Simulation summary

| crystal | space group | case | theory | remark | electron band mass [m_0] | measured |
|---|---|---|---|---|---|---|
| YAl3O6 | R3, No. 146 | [0001] axis strained uniaxially by +1.6% | GGA-PBEsol | - | 0.42 | - |
| hexagonal BN | - | pressure: 2 GPa | rev-vdW-DF2 | - | 0.46 | - |
| Hf2GeSiO8 | Pmmm, No. 47 | - | GGA-PBE | - | 0.32 | - |
| ordered SnSe0.75S1.25 | Cm, No. 8 | ε_biax = +1.5% in the (001) plane | PBE+D3(BJ) | - | 0.36 | - |
| CsAu2Cl3 | Cmcm, No. 63 | - | r2SCAN meta-GGA | - | 0.69 | - |
| Li2FeO3 | Cmc21, No. 36 | ε_biax = -1% in the (100) plane | GGA-PBEsol | doubtful: the gap is so narrow that the bands may be inverted | 4.43 | - |
| HgBe3S4 | Pm, No. 6 | pressure: 4.5 GPa | r2SCAN meta-GGA | - | 0.44 | - |
| GaAlB2N4 | P-6m2 | - | PBE+D3(BJ) | - | 0.76 | - |
| ordered W0.5Mo0.5O3 | P4cc, No. 103 | +2% (110) biaxial strain, out-of-plane dimension fixed | revPBE | - | 0.23 | - |
| gamma-CuI | F-43m | - | PBEsol+D3(BJ) | - | 0.15 | electron mass = 0.33 m_e |
| Y3In5N8 | Cmm2, No. 35 | +2.4% (001) biaxial strain, out-of-plane dimension fixed | DFT-LDA | - | 0.16 | - |
| InBr3 | R-3c, No. 167 | - | PBEsol+D3(BJ) | - | 0.28 | - |
| ordered PbS0.5Te0.5 | Pmm2, No. 25 | ε_biax = -1.5% in the (100) plane | GGA-PBE | - | 0.20 | - |
| La2YScO6 | P3m1, No. 156 | - | r2SCAN meta-GGA | doubtful | 1.64 | - |
| CsCuTiN2 | P-4m2, No. 115 | - | RPBE | - | 0.58 | - |
| TlO4Cl | F-43m | +3% biaxial strain in the (001) plane, other dimensions held | DFT-LDA | - | 0.75 | - |